* TiN(111), with a full layer of NH in the places of the next N, Ti atom (in Cl2Ti; bonded to 2 Cl, and to 3 N of the surface) of the adsorbed product of the step N-TiCl3* + H → N-TiCl2* + HCl (earlier: TiCl4 binds at N-H and loses Cl as HCl), coverage 1.08 per nm²: PBEsol ΔSCF on r2SCAN+rVV10 geometries (remark: its lab check passed, but had no case like this; an idealized termination; the product may have lower forms; less sure for a transition metal in a compound) ΔE$_B$(Ti 2p3/2) relative to the substrate line 0.50 eV